| formula | symmetry | case | functional | remark | electron work function [eV] | lab value |
|---|---|---|---|---|---|---|
| MoTeSe | - | sheet | HSE | doubtful: this k-mesh is coarse for a metal | 4.66 | - |
| NbAs2 (niobium diarsenide) | C2/m, No. 12 | (100)-oriented surface, t_film = 4.1 Å | DFT-LDA | - | 5.28 | - |
| HfZrSe3Te | Pm, No. 6 | free-standing 2D crystal, 1-layer slab | GGA-PBEsol | - | 4.97 | - |
| ordered In0.5Al0.5N (11-20) | R-3m, No. 166 | t_film = 4.6 Å | DFT-LDA | - | 4.78 | - |
| Hf2SnS3Se3 | - | P at the Se position (P_Se) (site 3 of 3) in a sheet, on 1 of 9 sublattice sites | GGA-PBE | - | 5.91 | - |
| Sc3Al | - | (111) film, about 10 Å thick | GGA-PBEsol | - | 3.79 | - |
| ZrPtSb2Br2 | Pm, No. 6 | free-standing 2D crystal, 1-layer slab | GGA-PBE | doubtful: the cells may differ in a second way, such as a distortion that only some of them made, so their differences needn't come from the stated change | 4.76 | - |
| AlCu | - | (11-20)-oriented slab, about 10 Å thick, with tin in place of the outermost aluminum | GGA-PBE | - | 4.22 | - |
| NiSi (nickel monosilicide) | Pmmn, No. 59 | (001)-oriented surface, t_film = 9.4 Å | r²SCAN | - | 4.64 | NiSi (Pnma): work function 4.84 eV |
| MoCrAl (110) | I4mm, No. 107 | t_film = 8.7 Å | GGA-PBE | doubtful | 4.79 | - |
| orthorhombic nickel germanide (100) | - | t_film = 8.1 Å | GGA-PBE | - | 4.61 | - |
| PdAl2 (111) | Fm-3m, No. 225 | t_film = 6.9 Å | GGA-PBEsol | - | 4.28 | - |
| hcp hafnium (10-10) | P6_3/mmc, No. 194 | t_film = 10.9 Å | GGA-PBEsol | - | 3.98 | Hf (P63/mmc): work function 3.9 eV (commercially pure, 0.2-3% Zr) |
| Ta2TiC3 (10-10) | P-3m1, No. 164 | t_film = 5.4 Å | GGA-PBE | - | 4.45 | - |
| ZnPb | Pm-3m | (110) surface, 10.4 Å film | r²SCAN | - | 4.02 | - |
| LuNiZnIn (110) | F-43m, No. 216 | t_film = 9.1 Å | GGA-PBEsol | - | 4.06 | - |